rev-vdW-DF2 run on hydroxylated (101) face of α-cristobalite SiO₂ with 4.9 OH nm⁻² present as single silanols, band of the symmetric C-H stretch of CH2 bonded to C and Ru (2 modes per cell) at the reacting site after the step O-H* + Ru(EtCp)(dmpd) → O-Ru(dmpd)* + EtCpH (dmpd = 2,4-dimethylpentadienyl), 1.6 nm² surface cell (remark: not checked against measurements; the product may have lower forms) finished: infrared intensity (per cell, field normal to the surface) = 0.6 km/mol